Calculated properties

r²SCAN+rVV10 gives Br2 Cu1 F1 K1 (P21/m) a formation enthalpy of -1.46 eV atom⁻¹.

DFT-r2SCAN predicts that O5 Rb1 Sb1 Sr2 (Immm) has a formation enthalpy of -2.40 eV atom⁻¹.